{"compound": "ordered Hg0.25Zn0.75S", "space_group": "R3m, rhombohedral", "system": "neutral Zn vacancy (V_Zn) (site 6 of 6), 48-atom supercell, referenced to the pure elements", "method": "PBEsol", "energy of formation [eV]": 3.65}
{"compound": "Ba3ScTi2O9", "space_group": "P-3m1, trigonal", "system": "neutral Ba vacancy (V_Ba) (site 1 of 2), 30-atom supercell, referenced to the pure elements", "method": "PBEsol", "remark": "doubtful", "energy of formation [eV]": 9.32}
{"compound": "Hf3Sn2S3Se7", "space_group": "P3m1, trigonal", "system": "neutral S vacancy (V_S) (site 2 of 3), 45-atom supercell, referenced to the pure elements", "method": "r2SCAN+D3(BJ)", "energy of formation [eV]": 4.63}
{"compound": "TaCrGaC", "space_group": "P-6m2, hexagonal", "system": "neutral H interstitial defect (H_i), 32-atom supercell, referenced to the pure elements", "method": "MACE-MPA-0 (machine-learned potential)", "energy of formation [eV]": 0.04}
{"compound": "Ca5Se4Te", "space_group": "I4/m", "system": "neutral H interstitial, 30-atom cell, from the pure elements", "method": "r2SCAN+rVV10", "energy of formation [eV]": 1.91}
{"compound": "TaNb2MoS8", "space_group": "Pmm2, orthorhombic", "system": "neutral S vacancy (V_S) (site 3 of 4), 24-atom supercell, referenced to the pure elements", "method": "LDA", "remark": "doubtful: it includes the strain energy of another functional's geometry", "energy of formation [eV]": 3.77}
{"compound": "Ni2ZnAl2", "space_group": "P-3m1, trigonal", "system": "neutral Al vacancy (V_Al), 30-atom supercell, referenced to the pure elements", "method": "SCAN+rVV10", "remark": "doubtful: it includes the strain energy of another functional's geometry", "energy of formation [eV]": 3.54}
{"compound": "tetragonal GeP", "space_group": "I4mm, tetragonal", "system": "neutral antisite P on the Ge sublattice (P_Ge), 32-atom supercell, P-rich conditions", "method": "LDA", "remark": "doubtful: it includes the strain energy of another functional's geometry", "energy of formation [eV]": 0.21}
{"compound": "AgAuS2", "space_group": "C2/m, monoclinic", "system": "neutral Ag self-interstitial (Ag_i), 36-atom supercell, referenced to the pure elements", "method": "r2SCAN", "energy of formation [eV]": 0.41}
{"compound": "YRuPO", "space_group": "P4/nmm, tetragonal", "system": "neutral antisite Ru on the Y sublattice (Ru_Y), 32-atom supercell, referenced to the pure elements", "method": "r2SCAN", "energy of formation [eV]": 9.38}
{"compound": "Fe2RhNi9", "space_group": "P4/mmm, tetragonal", "system": "neutral Ni vacancy (V_Ni) (site 1 of 4), 48-atom supercell, referenced to the pure elements", "method": "r2SCAN", "remark": "doubtful: it includes the strain energy of another functional's geometry", "energy of formation [eV]": 1.16}
{"compound": "ordered Sn0.5Si0.125Ge0.375", "space_group": "Pm, monoclinic", "system": "neutral antisite Si on the Ge sublattice (Si_Ge) (next to 1 Si and 3 Sn), 32-atom supercell, referenced to the pure elements", "method": "PBEsol", "energy of formation [eV]": 0.12}
{"compound": "TiPtS3Se", "space_group": "Cm", "system": "neutral S vacancy (site 1 of 3), 36-atom cell, from the pure elements", "method": "rVV10", "energy of formation [eV]": 1.42}
{"compound": "ordered PbS0.5Se0.5", "space_group": "P4/nmm, tetragonal", "system": "neutral Se vacancy (V_Se), 32-atom supercell, referenced to the pure elements", "method": "rMS-RPBEl", "remark": "doubtful: it includes the strain energy of another functional's geometry", "energy of formation [eV]": 1.90}
{"compound": "MgTi2Pt2", "space_group": "P4/mbm, tetragonal", "system": "neutral C interstitial defect (C_i), 30-atom supercell, referenced to the pure elements", "method": "HSE06", "remark": "doubtful: it includes the strain energy of another functional's geometry", "energy of formation [eV]": -0.08}
{"compound": "InGaAsSb", "space_group": "P222_1, orthorhombic", "system": "neutral As vacancy (V_As), 32-atom supercell, referenced to the pure elements", "method": "PBEsol", "energy of formation [eV]": 2.28}